HfZr3S3Se5 (space group P3m1) by HLE17 -> hole conductivity effective mass (directional harmonic mean) 0.360 mₑ
BaB2SiSe6 (space group P1) by optB86b-vdW (remark: doubtful) -> hole conductivity effective mass (directional harmonic mean) 1.423 mₑ
Sn7GeAs8Se8 (space group P2) by rVV10 -> hole conductivity effective mass (directional harmonic mean) 0.552 mₑ, Hill-averaged shear modulus G_H 11.37 GPa, isotropic Young's modulus in the Voigt–Reuss–Hill (VRH) scheme 29.69 GPa, ω_max(Γ) of the simulation cell 258.7 cm-1, energy of mixing ΔE_mix (reference states: GeAsSe and SnAsSe, both in space group Pnna) 3.266 meV/atom, ν_VRH 0.305
KNa5O2S (space group Cm) by PBEsol (remark: doubtful) -> hole conductivity effective mass (directional harmonic mean) 6.295 mₑ
HfCaN2 (space group I-42d) by PBEsol -> hole conductivity effective mass (directional harmonic mean) 1.222 mₑ, Hill-averaged shear modulus G_H 26.97 GPa, isotropic Young's modulus in the Voigt–Reuss–Hill (VRH) scheme 73.09 GPa, c11 204.6 GPa, c12 75.53 GPa
SiN3Cl (space group P21/m) by WC -> hole conductivity effective mass (directional harmonic mean) 1.356 mₑ
AuAg3C4N4S4 (space group Pm) by HSE06 -> hole conductivity effective mass (directional harmonic mean) 0.679 mₑ, ω_max(Γ) of the simulation cell 2259 cm-1
ordered Hf0.75Zr0.25O2 (space group P2/m) by vdW-DF3-opt1 -> hole conductivity effective mass (directional harmonic mean) 1.957 mₑ
Ga2SrB2O7 (space group R32) by r2SCAN (remark: doubtful) -> hole conductivity effective mass (directional harmonic mean) 7.559 mₑ
BiCa2LiO (space group P4/mmm) by r2SCAN+D3(BJ) -> hole conductivity effective mass (directional harmonic mean) 0.119 mₑ
LuYCs2S4 (space group P-3m1) by TM -> hole conductivity effective mass (directional harmonic mean) 0.671 mₑ
InAsS4 (space group I-4) by HLE17 -> hole conductivity effective mass (directional harmonic mean) 1.319 mₑ
Au2BaSiTe3Se (space group P1) by r2SCAN -> hole conductivity effective mass (directional harmonic mean) 0.468 mₑ
CaCdAg4S4 (space group C2/m) by r2SCAN (remark: doubtful) -> hole conductivity effective mass (directional harmonic mean) 0.687 mₑ
K3In2Br5 (space group I4/mmm) by LDA -> hole conductivity effective mass (directional harmonic mean) 0.307 mₑ
BAl2PAs2 (space group I-4m2) by r2SCAN+D3(BJ) -> hole conductivity effective mass (directional harmonic mean) 0.281 mₑ
AuSbS2 (space group Pm) by rev-vdW-DF2 (remark: doubtful) -> hole conductivity effective mass (directional harmonic mean) 1.528 mₑ
ZrSi2O6 (space group P-31m) by r2SCAN -> hole conductivity effective mass (directional harmonic mean) 1.796 mₑ, Hill-averaged shear modulus G_H 151.9 GPa, isotropic Young's modulus in the Voigt–Reuss–Hill (VRH) scheme 383.2 GPa, c11 511.8 GPa, c12 174.0 GPa
NbTaPbO6 (space group Cm) by r2SCAN (remark: doubtful) -> hole conductivity effective mass (directional harmonic mean) 0.742 mₑ
Pb3BaSe4 (space group Cmmm) by BEEF-vdW (remark: doubtful) -> hole conductivity effective mass (directional harmonic mean) 0.194 mₑ
W2Se2STe (space group Cm) by rVV10 (remark: doubtful) -> hole conductivity effective mass (directional harmonic mean) 0.672 mₑ
CrFeF6 (space group R-3) by PBEsol+U (remark: not the ground state; doubtful) -> hole conductivity effective mass (directional harmonic mean) 3.906 mₑ
InPdTiLi (space group F-43m) by r2SCAN -> hole conductivity effective mass (directional harmonic mean) 0.942 mₑ
Mg3Sn2ZnO6 (space group Pm) by LDA -> hole conductivity effective mass (directional harmonic mean) 1.662 mₑ